Formula & Symmetry & Case & Functional & Einstein frequency along the stiffest axis (all other atoms fixed) [cm⁻¹] \\
\hline
wurtzite AlN & P63mc & O on N's site next to Zr on Al's site, charge -1, Cs symmetry, atom: the defect's O, with 3 Al and 1 Zr as neighbours & PBEsol at r2SCAN's lattice & 696 \\